First-principles data

compound  symmetry  system  method  result
orthorhombic Ba2Mn2FeCoP4  C222, no. 21  -  r²SCAN  longest distance from Co to its first shell of neighbours 2.209 Å
orthorhombic cobalt monogermanide  Pnma, no. 62  -  r²SCAN  longest distance from Co to its first shell of neighbours 2.449 Å
orthorhombic RuCoAl  Cmcm, no. 63  (001) biaxial strain, ε = -1.6%  r²SCAN  longest distance from Co to its first shell of neighbours 2.980 Å; strain normal to the (001) plane 1.033 %
L12 Ni3Co  -  (001) biaxial strain, ε = +2.4%  r²SCAN  longest distance from Co to its first shell of neighbours 2.526 Å
orthorhombic cobalt monosilicide  Pnma, no. 62  (001) biaxial strain, ε = +1.2%  r²SCAN  longest distance from Co to its first shell of neighbours 2.353 Å; strain normal to the (001) plane -0.935 %
CoSnCl5F  P1  at 0.5 GPa  HSE06  longest distance from Co to its first shell of neighbours 2.496 Å; change in volume -1.644 %
orthorhombic CoNiB2  Amm2, no. 38  under 8 GPa pressure  r²SCAN  longest distance from Co to its first shell of neighbours 2.116 Å; change in volume -2.529 %
orthorhombic Y2CoRu3P4  C222, no. 21  (001) biaxial strain, ε = +2%  r²SCAN  longest distance from Co to its first shell of neighbours 2.300 Å; strain normal to the (001) plane -0.895 %